Simulation summary

Task: estimate the BLYP+SOC result for hexagonal ScCr₂B₆ (P6/mmm, #191).
Answer: magnetic moment per atom 0.29 μ_B/atom

Task: estimate the r2SCAN result for fergusonite gadolinium niobate (+2% biaxial strain in the (001) plane).
Answer: magnetic moment per atom 1.17 μ_B/atom

Q: What does optB86b-vdW give for tetragonal CaNiO (P4₂/mmc, #131) (on the lattice of CaNiN)?
A: The magnetic moment per atom is 0.00 μ_B/atom.

Q: What does BEEF-vdW give for tetragonal Pu₄LaCo₃ (I4/mcm, #140) (remark: doubtful)?
A: The magnetic moment per atom is 2.65 μ_B/atom.

Q: What does PBEsol give for trigonal Co₃SiGe₂ (P-3m1, #164)?
A: The magnetic moment per atom is 0.31 μ_B/atom.

Task: estimate the WC result for rhombohedral BiVF₆ (R-3, #148) (on the lattice of BiCrF6) (remark: doubtful: it relaxed to a cell whose proportions differ from the given one's by over 8%).
Answer: magnetic moment per atom 0.25 μ_B/atom

Q: What does r2SCAN give for FeCo2Rh (Pnma)?
A: The magnetic moment per atom is 1.87 μ_B/atom.

Q: What does rMS-RPBEl give for Ni8N (Fm-3m) (+1.5% uniaxial strain along [001])?
A: The magnetic moment per atom is 0.36 μ_B/atom.